Calculated properties

formula  method  remark  result
hexagonal MgTe(10-10)/tetragonal MgF2(100) interface  r2SCAN+rVV10  -  work per unit area to separate the interface into two free surfaces 0.42 J/m²; shortest interatomic distance across the interface 2.00 Å; interface dipole potential step ΔV 0.17 eV
cubic IrP3(110)/half-Heusler YNiSb(110) interface  r2SCAN+rVV10  -  work per unit area to separate the interface into two free surfaces 2.50 J/m²; shortest interatomic distance across the interface 2.13 Å; interface dipole potential step ΔV 0.60 eV
orthorhombic Mo2C(111)/orthorhombic W2C(111) interface  r2SCAN+rVV10  -  work per unit area to separate the interface into two free surfaces 6.91 J/m²; shortest interatomic distance across the interface 2.09 Å; work function of Mo2C minus that of W2C -0.30 eV
C2/c Pd5B2(201) on P41212 TeO2(101)  r2SCAN+rVV10  this method failed a lab check: work of separation  work per unit area to separate the interface into two free surfaces 1.33 J/m²
orthorhombic IrSi(101)/cubic RbCl(100) interface  r2SCAN+rVV10  this method failed a lab check: work of separation  work per unit area to separate the interface into two free surfaces 0.30 J/m²
tetragonal InGaP2(112) [zincblende (110)]/M'-GdTaO4(001) interface  r2SCAN+rVV10  -  work per unit area to separate the interface into two free surfaces 0.70 J/m²; shortest interatomic distance across the interface 1.93 Å; interface dipole potential step ΔV 0.55 eV
Re(0001) on SrO-ended SrTiO3(001) (cubic perovskite structure)  r2SCAN+rVV10  the interface didn't stay intact; this method failed a lab check: a work of adhesion's change between two substrates  reversible work per unit area to separate the interface into two free surfaces 1.11 J/m²; work of adhesion (lesser of the work of separation and twice the metal surface energy) 1.11 J/m²; angle of contact 131 degrees
hexagonal Ho(10-10)/tetragonal BaWO4(001) interface  r2SCAN+rVV10  this method failed a lab check: work of separation  work per unit area to separate the interface into two free surfaces 1.46 J/m²